{"compound": "4H-SiC", "system": "P_{Si}-Cl_{C} pair, 4H polytype, charge -1, spin 1/2, on the hexagonal site of C and the quasi-cubic site of Si, about C1 symmetry, nucleus: Si with 3 C at 1.83 to 1.84 Å and 1 Cl at 2.41 Å, with the most spin", "method": "HSE", "remark": "the isotropic part lacks core polarization", "smallest-magnitude principal value of the ²⁹Si hyperfine tensor [MHz]": -48.3, "intermediate-magnitude principal value of the ²⁹Si hyperfine tensor [MHz]": -48.5, "silicon-29 hyperfine interaction along the principal axis of strongest coupling [MHz]": -170}